Simulation summary

Task: estimate the RPBE ΔSCF on r²SCAN+rVV10 geometries result for a surface Ti atom (bonded to H and 8 Si, and to Si of the adsorbate; level with the adsorbate-free surface's top heavy atom) beside intact adsorbed SiH2 on bare C54-TiSi2(001) (coverage 0.64 per nm²) (remark: its lab check passed, but had no case like this; the thin slab distorts; the surface is metastable, as it has a lower form; its calibration, in a metal, may not carry over).
Answer: BE(Ti 2p3/2) relative to the Fermi edge with single-line experimental calibration 453.77 eV

Task: estimate the r²SCAN ΔSCF on r²SCAN+rVV10 geometries result for a surface Ti atom (bonded to 5 O, and to F of the adsorbate; 0.8 Å below the adsorbate-free surface's top heavy atom; one of 2 alike) beside intact adsorbed hexafluorobutadiene on bare (101) surface of anatase TiO2 (coverage = 0.86/nm2) (remark: its lab check passed, but had no case like this; its calibration, in a metal, may not carry over; at best metastable, as a reacted form is lower; less sure, as electrons probably drifted into a level that the hole pulls down; less sure for a transition metal in a compound).
Answer: Ti 2p3/2 binding energy (referenced to the vacuum level of the adsorbate-free surface, calibrated to one measured line) 463.31 eV